First-principles data

Task: estimate the DFT (r2SCAN) result for LiCa2AlSi2 [Pmc21].
Answer: computed bandgap 0.00 eV